DFT results

Ac2SrS4 [Cc] was studied in r2SCAN, where its volume equals 26.4 Å³ per atom.
Within r2SCAN+U, Ba2MnIrO6 [P-3m1] is found to have a formation energy of -2.19 eV per atom.